DFT results

Q: What does revPBE give for a (110)-oriented film of boron phosphide (BP) (~8 Å thick, outermost P replaced by Sb)?
A: The work function is 4.1 eV.